Compound  Case  Method  Remark  Electron barrier change ΔΦn upon polarization switching (away from the electrode minus toward it) [eV]
Mo(110)/wz-Al0.67Sc0.33N(0001)/Mo(110) heterostructure under short-circuit conditions  8 cation planes thick, ordered alloy with zigzag chains of the rarer cation, bcc Mo strained to fit the film, abrupt single-domain model, with 1 N removed and 1 O added for each outermost cation at its top interface, at the bottom electrode  TASK on r²SCAN+rVV10 geometries  the same calculation in r2SCAN+rVV10 missed its lab check; includes any change in the interface's bonding  -0.62
ferroelectric o-phase (Pca21) Hf0.5Zr0.5O2 (001) layer between two grounded W (110) contacts  8 cation planes thick, ordered alloy, bcc W strained to fit the film, abrupt single-domain model, polarization counted from cubic fluorite, with Y in place of all the outermost cations and 1/2 O removed for each outermost cation at its top interface, at the bottom electrode  RPBE on r²SCAN+rVV10 geometries  the same calculation in r2SCAN+rVV10 missed its lab check; includes any change in the interface's bonding  -0.57
ferroelectric o-phase (Pca21) HfO2 (111) layer between two grounded Ru (0001) contacts  6 cation planes thick, hcp Ru strained to fit the film, abrupt single-domain model, polarization counted from cubic fluorite, with 1/2 O added and 1/2 H added for each outermost cation at its top interface, at the top electrode  RPBE on r²SCAN+rVV10 geometries  the same calculation in r2SCAN+rVV10 missed its lab check; includes any change in the interface's bonding  0.16
ferroelectric o-phase (Pca21) ZrO2 (001) layer between two grounded Mo (110) contacts  8 cation planes thick, bcc Mo strained to fit the film, abrupt single-domain model, polarization counted from cubic fluorite, with 1/2 O added and 1/2 H added for each outermost cation at its top interface, at the bottom electrode  LDA on r²SCAN+rVV10 geometries  the same calculation in r2SCAN+rVV10 missed its lab check; includes any change in the interface's bonding  0.03